## NbCrSi (P-62m), uniaxially strained by -0.8% along [11-20]
DFT (PBE) results
mean transverse strain: 0.253 %

## ordered Al0.5Ga0.5N (P4/mmm), uniaxially strained by -0.5% along [110]
DFT (PBEsol) results
mean transverse strain: 0.154 %